First-principles data

We ran r2SCAN on the clean Σ9 (114)[1-10] symmetric tilt boundary of fcc Cu (pulled along its normal at 0 K with the lateral lattice held, 54-site bicrystal 2.5 Å across at its narrowest with boundaries 12 Å apart) (remark: not checked against measurements; a lower structure of the boundary may exist; the cell's two boundaries interact; the boundary rearranged before its highest stress) and found that its change in the ideal tensile strength from the perfect crystal's (that being pulled the same way in its smallest cell) is -34.9 %. When the cleavage of the Zr-O bond in ZrF3-OSi(OH)3 (a model cluster for Zr silicate) by aqueous H3PO4 (3 further explicit waters, etchant at 1 mol/L, a path on which the metal first binds the new group) is calculated with r²SCAN-D4/SMD//B3LYP-D4 (remark: this method missed its lab check; includes the metal's uptake of water; the metal may hold too few waters; forms with a further bridge, which can be much lower, were left out), the Gibbs energy of the product complex relative to the separated reactants (25 °C) is -86.2 kJ/mol. We ran r2SCAN on Zn_i in amorphous ZrB2 (relaxed from the largest voids, mean over sites) (remark: a learned potential made the glass) and found that its Bader charge of Zn (at rest) is -0.19 e, its Bader volume of Zn (at rest) is 13.4 Å³, its magnetic moment of Zn (at rest) is 0 μB and its distance from Zn to its nearest atom (at rest) is 2.12 Å. We ran r²SCAN molecular dynamics on the W knock-on in tungsten diselenide (WSe2) (2H polytype, bonded to 6 Se, 150-atom cell at 0 K, at r2SCAN+rVV10's lattice, kicked about 3° off the line of one of its bonds, towards that neighbour, 3° from pointing at a bonded neighbour, 131° from the c axis, on a line that passes 0.1 Å from the Se atom 2.5 Å ahead, one trajectory after a recoil of 17.2 eV) and found that its potential energy over the perfect crystal's (at 92.72 fs) is 14.18 eV, its potential energy over the perfect crystal's (at 141.89 fs) is 14.67 eV, its potential energy over the perfect crystal's (at 209.39 fs) is 13.69 eV, its potential energy over the perfect crystal's (at 314.12 fs) is 10.26 eV, its potential energy over the perfect crystal's (at 469.79 fs) is 11.44 eV and its potential energy over the perfect crystal's (at 709.79 fs) is 9.92 eV. When monoclinic (P21/c) HfO2 with N on 3.12% of the anion sites and H on 3.12% of the anion sites (stress-free, Hf32O60N2H2 cell) is calculated with HSE06, the mean static permittivity (at fixed strain) is 16.8, the lowest principal static permittivity (at fixed strain) is 14.6, the middle principal static permittivity (at fixed strain) is 17.6 and the highest principal static permittivity (at fixed strain) is 18.3. When the F(O)–Vac(O) complex in zircon-type hafnium orthosilicate (charge -1, atom: O with 1 Si at 1.75 Å and 2 Hf at 2.10 to 2.21 Å, 4.8 Å from the defect) is calculated with r²SCAN ΔSCF (remark: such values missed their lab check; less sure, as charge may have moved towards the hole), the core-level O 1s binding-energy shift (relative to the perfect crystal) is -1.15 eV and the final-state (screening) part of the O 1s shift (relative to the perfect crystal) is -0.29 eV. We ran HSE06 on r²SCAN geometries on an O atom (bonded to 2 In and 1 Ga; 3.27 Å from the defect) at interstitial H (charge -1; as a hydroxyl; nearest metals Ga at 2.3 Å, In at 2.7 Å, In at 2.8 Å, In at 2.9 Å and In at 3.1 Å) in a-In-Ga-O (cation ratio In:Ga = 3:1) (remark: such values missed their lab check; a learned potential made the glass; metals trap two of the electrons, and in HSE06 such forms are almost never as stable as charge +1; includes a lasting rearrangement of the glass) and found that its quadrupole coupling C_Q of ¹⁷O is 6.35 MHz. We ran LAK on r²SCAN geometries on an O atom (bonded to 2 In and 1 Ga; 2.56 Å from the defect) at interstitial H (charge +1; as a hydroxyl; nearest metals Ga at 2.3 Å, In at 2.6 Å, Ga at 2.7 Å, In at 2.9 Å and In at 2.9 Å) in a-In-Ga-O (cation ratio In:Ga = 1:5) (remark: such values missed their lab check; a learned potential made the glass) and found that its quadrupole coupling C_Q of ¹⁷O is 5.08 MHz.